Cu₂Au₃Zr₃(101̄0) surface [P6̄2m], 11.9 Å slab by r2SCAN+D3(BJ)-ATM => work function 4.41 eV
CuAu₃Mg₄(112̄0) surface [R3̄m], 11.4 Å slab by BEEF-vdW => work function 4.18 eV
AlAuNiZr(101̄0) surface [P3̄m1], 14.7 Å slab by GGA-PBEsol => work function 3.93 eV
InZn₂Au₂(100) surface [I4/mmm], 9.2 Å slab by optB88-vdW => work function 4.51 eV
CuAg₄(101) surface [P4/mmm], 8.4 Å slab by GGA-PBEsol => work function 4.42 eV
Co₃Si(101) surface [I4/mcm], 6.0 Å slab by HSEsol (remark: doubtful) => work function 4.61 eV
Nb3MoRu2, (010) film, about 13 Å thick ({110} on the underlying cubic axes) by LDA => work function 4.72 eV
Sn₄CoMn, slab cut parallel to the (100) plane, t ≈ 10 Å, outermost Sn atoms replaced with In by r²SCAN (remark: doubtful) => work function 3.90 eV
ZnAu₂PtSc₄(112̄0) surface [R3̄m], 9.4 Å slab by r2SCAN+SOC => work function 3.69 eV
In₂Cu₃(0001) surface [P3̄m1], 10.8 Å slab by HSE => work function 4.03 eV
Fe₂HoB₂(100) surface [I4/mmm], 3.6 Å slab by PBEsol+SOC => work function 3.05 eV
AlCuCo(100) surface [P2₁/m], 11.5 Å slab by r²SCAN (remark: doubtful: the cells may be in different spin or electronic states, so their differences needn't come from the stated change) => work function 4.36 eV
TiNi5, (010) film, about 10 Å thick by GGA-PBEsol => work function 4.72 eV
SnFe₈(101) surface [I4/mmm], 12.9 Å slab by HSE => work function 3.76 eV
Ti2CrCo [Fm-3m], (110) surface, 4.2 Å film by r²SCAN (remark: doubtful) => work function 4.32 eV
NiPd₂Pt₂Fe₅(110) surface [P4mm], 3.7 Å slab by r²SCAN => work function 4.72 eV
Zn₃Ni₂Pd₂(101̄1) surface [R3̄m], 7.0 Å slab by HSEsol => work function 4.19 eV
Nb2Au, (100) film, about 8 Å thick, with W for the outermost Nb by r²SCAN => work function 4.27 eV
AlMn₂(110) surface [I4/mmm], 9.7 Å slab by r²SCAN => work function 4.88 eV
HfLaGe₃(112̄0) surface [P6₃/mmc], 9.6 Å slab by HSE => work function 4.06 eV
L12 AgPt₃(311) surface, 7.1 Å slab by HSEsol => work function 5.35 eV
MoTi₃C₄(112̄0) surface [R3̄m], 6.1 Å slab by GGA-PBEsol => work function 3.88 eV
Cr4Ru [I4/m], (100) surface, 12.8 Å film by HSE12s => work function 4.28 eV
InAgRbCl₆(100) surface [C2], 6.9 Å slab by r²SCAN => work function 6.93 eV